DFT results

Task: estimate the optB88-vdW//rev-vdW-DF2 result for the bond scission of adsorbed SiF₄ that gives SiF₃* and F* on ruthenium (0001) (remark: not checked against measurements).
Answer: reaction energy (each species adsorbed separately) 0.09 eV

Q: What does r2SCAN+rVV10//rev-vdW-DF2 give for the reaction cyclo[C(CH2CH3)CH2CHCHCHCH]* → PhEt* + H* on Mo(110) (PhEt: ethylbenzene) (remark: not checked against measurements)?
A: The reaction energy (each species adsorbed separately) is -1.00 eV.